* moganite (SiO₂), +3% shear strain between [010] and [001]: DFT-LDA theoretical E_g 5.8 eV; vs expt.: unstrained SiO2 (phase not stated): band gap = 9.0 eV (300 K)
* Rb₃VCO₈ [No. 8]: DD-r2SCANH theoretical E_g 6.6 eV
* Na₃RbK₂Bi₂ [No. 156]: mBEEF (remark: doubtful: the gap is so narrow that the bands may be crossed or inverted) theoretical E_g 0.1 eV
* ZrCr₆Ge₆ [No. 191], -2.25% uniaxial strain along [0001]: PBEsol+DMFT theoretical E_g 0.0 eV